DFT results

RbNa2AsCl6 (R-3, no. 148) by DFT-PBEsol => volume 30.1 Å³/atom